β-vanadium pentoxide [P2$_1$/m] | r²SCAN+rVV10 | ε(0): 28.9; vs observed: V2O5 (Pmmn): static permittivity 13.84